Computed values

HSE06 with spin–orbit coupling run on GaAs0.5625Sb0.4375/In0.5625Al0.4375P heterostructure, (001) orientation, at the in-plane lattice constant of GaAs finished: conduction-band offset (In0.5625Al0.4375P minus GaAs0.5625Sb0.4375) = 0.0488 eV, valence-band offset (GaAs0.5625Sb0.4375 minus In0.5625Al0.4375P) = 1.29 eV, computed band gap E_g of GaAs0.5625Sb0.4375 = 0.866 eV, computed band gap E_g of In0.5625Al0.4375P = 2.20 eV
r²SCAN+rVV10 run on Fm-3m NaCl(100) on P21/c SrNb2O6(011) finished: interfacial work of separation = 0.607 J m⁻², minimum distance across the interface d_min = 2.44 angstrom, interface dipole Δ = 1.33 eV
DFT (PBEsol) run on Hf2Ni (I4/mcm) finished: E_f = -0.3 eV atom⁻¹
HSE06 with spin–orbit coupling run on Si0.125Ge0.875/Si0.875Sn0.125 on Si(001) finished: conduction-band offset (Si0.875Sn0.125 minus Si0.125Ge0.875) = -0.360 eV, valence-band offset (Si0.125Ge0.875 minus Si0.875Sn0.125) = 0.426 eV, computed band gap E_g of Si0.125Ge0.875 = 0.534 eV, computed band gap E_g of Si0.875Sn0.125 = 0.600 eV
r²SCAN+rVV10 with HSE06 band edges run on fcc Pt(110) contact on cubic Rb2PtCl6(110) (remark: this method failed a lab check: a barrier's change between two metals on one substrate) finished: E_c − E_F at the interface = 0.401 eV, E_F − E_v at the interface = 2.61 eV
r²SCAN+rVV10 run on film of cubic SrO(100) on tetragonal CsAgO(110) finished: interfacial work of separation = 0.400 J m⁻², minimum distance across the interface d_min = 2.77 angstrom, interface dipole Δ = 1.12 eV
r²SCAN+rVV10 run on Fm-3m BaF2(111) on P2/c YTaO4(010) finished: interfacial work of separation = 0.811 J m⁻², minimum distance across the interface d_min = 2.18 angstrom, interface dipole Δ = -1.18 eV
r²SCAN+rVV10 with HSE06 band edges run on R-3m Sb(0001) on Fm-3m PbS(111) (remark: this method failed a lab check: a barrier's change between two metals on one substrate) finished: E_F − E_v at the interface = 0.331 eV
r²SCAN+rVV10 run on film of tetragonal AlGaAs2(100) [zincblende (110)] on zinc-blende BeTe(110) finished: interfacial work of separation = 1.54 J m⁻², minimum distance across the interface d_min = 2.22 angstrom, interface dipole Δ = 0.0824 eV
r²SCAN+rVV10 with HSE06 band edges run on hexagonal NbSe2(0001) contact on rhombohedral ZrCl2(0001) (remark: this method failed a lab check: a barrier's change between two metals on one substrate) finished: E_c − E_F at the interface = 1.19 eV, E_F − E_v at the interface = 0.180 eV
r²SCAN+rVV10 run on film of cubic BP(110) on cubic C(111), coincidence cell 4 finished: minimum distance across the interface d_min = 1.61 angstrom
r²SCAN+rVV10 run on film of hexagonal YGa2(10-11) on orthorhombic KNbO3(010) finished: minimum distance across the interface d_min = 2.13 angstrom, interface dipole Δ = 0.0335 eV
r²SCAN+rVV10 with HSE06 band edges run on Pmmn Cu3Al(100) on R-3m B6O(10-11) (remark: this method failed a lab check: a barrier's change between two metals on one substrate) finished: E_c − E_F at the interface = 1.43 eV, E_F − E_v at the interface = 1.37 eV
r²SCAN+rVV10 run on Fm-3m SrO(100) on P4/n SrBr2(001) finished: interfacial work of separation = 0.306 J m⁻², minimum distance across the interface d_min = 2.33 angstrom, interface dipole Δ = -1.07 eV
r2SCAN meta-GGA run on Hf5Ir2Sb (I4/mcm) finished: net magnetization = 0.0 μ_B/atom
r²SCAN+rVV10 run on film of trigonal ZrS2(0001) on orthorhombic CrSBr(001) finished: interfacial work of separation = 0.198 J m⁻², minimum distance across the interface d_min = 3.47 angstrom, interface dipole Δ = 0.0729 eV
r2SCAN meta-GGA run on PdSn4O10 (Pmn21) finished: computed direct band gap = 1.13 eV
r²SCAN+rVV10 with HSE06 band edges run on tetragonal LaOBr(001)/rhombohedral GeTe(11-20) heterostructure finished: valence-band offset (LaOBr minus GeTe) = -2.89 eV, conduction-band offset (LaOBr minus GeTe) = 1.43 eV
r²SCAN+rVV10 run on film of cubic CdSe(110) on tetragonal AgGaSe2(101) finished: interfacial work of separation = 0.377 J m⁻², minimum distance across the interface d_min = 2.53 angstrom, interface dipole Δ = 0.217 eV
r²SCAN+rVV10 with HSE06 band edges run on hexagonal PdTe(10-10) contact on cubic BaZrO3(100), coincidence cell 2 (remark: this method failed a lab check: a barrier's change between two metals on one substrate) finished: E_c − E_F at the interface = 2.35 eV, E_F − E_v at the interface = 2.33 eV
r2SCAN meta-GGA run on Hf6PtAlSb (11-21) surface (P-6) finished: surface energy σ = 1.8 J m⁻²
r²SCAN+rVV10 run on film of antifluorite K2S(110) on orthorhombic CsS(101), coincidence cell 2 finished: interfacial work of separation = 0.379 J m⁻², minimum distance across the interface d_min = 3.18 angstrom, interface dipole Δ = 1.02 eV
r²SCAN with HSE06 band edges run on Re contact to ZnS(001) (remark: this method failed a lab check: a barrier's change between two contacts on one III–V crystal; this method failed a lab check: a barrier's change between two nitrides or other such compounds on Si or Ge) finished: E_c − E_F at the interface = 1.53 eV, E_F − E_v at the interface = 1.83 eV
r²SCAN+rVV10 with HSE06 band edges run on cubic Ar(100)/orthorhombic Bi2TeO6(010) heterostructure finished: valence-band offset (Ar minus Bi2TeO6) = -3.03 eV, conduction-band offset (Ar minus Bi2TeO6) = 4.41 eV